Ti3Hf2C2N3 (I4/mmm), +2.4% biaxial strain in the (001) plane / optB86b-vdW / volume per atom: 11.2 Å^3/atom
AlGaP2 (P-4m2), -0.75% uniaxial strain along [110] / GFN1-xTB (tight binding) / volume per atom: 21.9 Å^3/atom
Co3Ge2 (P-6m2) / GGA-PBEsol / volume per atom: 12.5 Å^3/atom
monoclinic LaYTaNbO₈ (P2, no. 3), +0.75% biaxial strain in the (001) plane / CHGNet 0.3.0+D3(BJ) (machine-learned potential) / volume per atom: 13.2 Å^3/atom